Formula, Case, Method, Remark, Arrhenius activation energy of the forward reaction (250 °C) [eV], Log10 of the prefactor of the forward reaction in s⁻¹ (250 °C), Log10 of the rate constant of the forward reaction in s⁻¹ (250 °C)
amorphous Al2O3 with 7.2 OH per nm², "reaction C4H10O3P* + H* → BuPO3H2 at a full inhibitor layer of butylphosphonic acid (bound by BuPO3H2 + OH* → PC4H10O3* + H2O; 5.4 per nm²), 1.11 nm² cell", transition-state theory on r2SCAN+rVV10, this method missed its lab check on layers' densities and losses; a higher saddle may lie on the way; one patch of a glass that a learned potential made; the slab has a lower form, 1.19, 13.0, 1.6